r²SCAN predicts that Au₂SO₃ (space group R3̄) has a density of 6.53 g/cm³, an energy above competing phases of 243 meV/atom and a cohesive energy of 3.56 eV/atom.

r2SCAN+rVV10 predicts that ZnGa2SiP4 (space group I-42m) has a formation energy of -0.45 eV/atom.